Within PBE, Sr2Ba2IrRhO8 [Amm2] (remark: doubtful: it includes the strain energy of another functional's geometry) is found to have an energy relative to the composition-weighted average of SrBaRhO4 and SrBaIrO4 in their I4mm forms of -10.29 meV/atom.